## gas-phase reaction ZnMeCl → ZnCl + Me
a collision-limit estimate on PBE0-D3(BJ) results
remark: not checked against measurements
log10 of an upper bound on the high-pressure rate constant in s⁻¹ (200 °C): -15.7
log10 of an upper bound on the high-pressure rate constant in s⁻¹ (300 °C): -9.8
log10 of an upper bound on the high-pressure rate constant in s⁻¹ (400 °C): -5.7

## initially bare Si0.5Ge0.5(100), with buckled dimers (p(2×2)), after adsorbing 6.5 HCl per nm², removal of one surface atom as GeH(g), 1.23 nm² cell
r2SCAN+rVV10 results
remark: not checked against measurements; a rebuilt layer, which a real surface needn't reach; an upper bound; one random arrangement of the alloy
removal energy (at the easiest site found, with any ligands taken from the surface): 4.79 eV

## amorphous In-Ga-Zn oxide (In:Ga:Zn = 2:1:2), In atom (bonded to 5 O; 3.25 Å from the defect) at an O vacancy (charge 0; the missing O was bonded to 3 In; nearest metals In at 1.8 Å, In at 1.9 Å, In at 2.5 Å, In at 3.2 Å and Zn at 3.5 Å)
r²SCAN results
remark: such values missed their lab check, which had only other elements; a learned potential made the glass
quadrupole coupling C_Q of ¹¹⁵In: 178 MHz
field-gradient asymmetry η: 0.40

## tetragonal Zr₂Ni₂In [#127], r2SCAN-relaxed structure
HSE06 + Boltzmann transport with a constant mean free path results
remark: not checked against measurements
transverse orbital magnetoresistance Δρ/ρ (averaged over three axes, with field times mean free path at 100 T nm): 1.2 %
transverse orbital magnetoresistance Δρ/ρ (averaged over three axes, with field times mean free path at 1000 T nm): 29 %
longitudinal orbital magnetoresistance Δρ/ρ (averaged over three axes, with field times mean free path at 100 T nm): 0.75 %
longitudinal orbital magnetoresistance Δρ/ρ (averaged over three axes, with field times mean free path at 1000 T nm): 18 %

## Ni_Ir in IrSi(011) (Si-terminated, site depth 0.8 Å), cell edges b₀ < a₀ < c₀
r2SCAN+rVV10 on rescaled rev-vdW-DF2 geometries results
remark: the same calculation in rev-vdW-DF2 missed its lab check on pure metals
substitution energy (Ni taken from ferromagnetic solid Ni, Ir returned to solid Ir): 0.10 eV
segregation energy (from the like site 3.5 Å deep, negative if this site is favored): -0.02 eV

## sinoite (disilicon dinitride oxide), B on the Si site neighboring the O vacancy, in the q = -1 charge state
r²SCAN results
remark: such values missed their lab check
initial-state N 1s binding-energy shift from the perfect crystal (mean over 2 atoms 1.9 Å from the defect's centre, the lower in value of 2 sorts there): -0.50 eV
initial-state N 1s binding-energy shift from the perfect crystal (one atom 1.9 Å from the defect's centre, the higher in value of 2 sorts there): -0.36 eV
initial-state N 1s binding-energy shift from the perfect crystal (one atom 3.2 Å from the defect's centre): -0.61 eV
initial-state N 1s binding-energy shift from the perfect crystal (mean over 2 atoms 3.4 Å from the defect's centre, the lower in value of 2 sorts there): -1.23 eV
initial-state N 1s binding-energy shift from the perfect crystal (one atom 3.4 Å from the defect's centre, the higher in value of 2 sorts there): -0.56 eV
initial-state N 1s binding-energy shift from the perfect crystal (one atom 3.8 Å from the defect's centre): -1.19 eV

## gaseous InCl3(CO), name: carbonyltrichloroindium
ωB97M-V without VV10//ωB97X-D3(BJ) results
dipole moment: 2.54 D

## cubic Al (aluminum) [#225], relaxed [100] tensile loading at a fixed hydrostatic pressure of 4 GPa, with the pressurized crystal as the stress and strain reference
r²SCAN results
remark: past the first instability in r2SCAN
strain enthalpy (at 35% tensile strain): 410.5 meV/atom
strain enthalpy (at 37.5% tensile strain): 452.0 meV/atom
strain enthalpy (at 40% tensile strain): 492.9 meV/atom